r²SCAN+rVV10 predicts that AlInSe3 monolayer, α-In2Se3 structure, selenium-aluminum-selenium-indium-selenium from the bottom (the polar form is the one with its fourfold metal below, uniform polarization reversal at fixed lattice, at the transition state) (remark: not checked against measurements) has a closest Al–Se contact around 6-coordinate Al of 2.47 angstrom, a max d(Al-Se) for CN(Al) = 6 of 3.05 angstrom, a closest In–Se contact around 6-coordinate In of 2.54 angstrom and a max d(In-Se) for CN(In) = 6 of 3.75 angstrom.